First-principles data

Crystal; Symmetry; System; Method; Result; lab value
TcPdAl2; Fm-3m; -; DFT-PBE; "mass per unit volume 7.61 g/cm^3; signed distance to the hull of all other phases (positive above) 42 meV per atom; cohesive energy 4.99 eV per atom; DOS at the Fermi level 0.35 per eV per atom"; -
Y3Th; Pm-3m; -; DFT-r2SCAN; heat of formation 0.08 eV per atom; -
AgScTe4; P21/c; -; DFT-r2SCAN; net magnetization 0.00 μ_B/atom; -
PbPd(CO3)2; P-1; -; the Bethe-Salpeter equation (on r2SCAN's bands); "BSE-calculated electron–hole binding energy of the lowest-lying spin-singlet exciton 2.404 eV; energy of the first bright exciton relative to the lowest singlet exciton 1665 meV; total oscillator strength f_tot of the first bright exciton 0.24 per nm³; oscillator strength f of the lowest-energy bright exciton, maximized over light polarization 0.7 per nm³; ΔEST 796.3 meV"; -
SiHI; P21/m; -; DFT-HSE06; theoretical smallest direct gap 2.21 eV; -
K2Mg8Cd9; R-3m; -; DFT-r2SCAN; "width of the photon-energy interval showing hyperbolic behaviour 0.00 eV; C* 1; CIELAB L* 91; a* (redness/greenness) 0.00; yellowness (b*) 1; lowest plasma energy Ep over electric-field directions 4.24 eV"; -
AcBiI; Cmcm; wavelength: 633, thickness: 10; DFT-r2SCAN; "lowest plasma energy Ep over electric-field directions 0.29 eV; reflectance R at λ = 633 nm 35 %; plasmonic FOM (−Re ε/Im ε) at 633 nm 0.00; CIELAB L* 62; a* (redness/greenness) 6; yellowness (b*) 1"; -
ilmenite-type ZnTiO3; R-3; -; DFT-HSE06; theoretical energy band gap 4.76 eV; band gap 3.1 eV
K2TlSbS3; P213; -; DFT-PBEsol; heat of formation -0.77 eV per atom; -
Hg4H2ClF2; P-1; -; r2SCAN+rVV10; "width of the transparency window above the lowest plasmon 0.95 eV; width of the photon-energy interval showing hyperbolic behaviour 3.92 eV; C* 2; CIELAB L* 72; a* (redness/greenness) 0.00; yellowness (b*) -2"; -
RbB5C; Pm; -; DFT-r2SCAN; "high-frequency dielectric constant 5.93; min. optical phonon freq. (Γ point) 134 cm-1; maximum phonon frequency ω_max at Γ (with NAC) 1188 cm-1"; -
PtCuZn; Cmmm; -; DFT-r2SCAN; net magnetization 0.00 μ_B/atom; -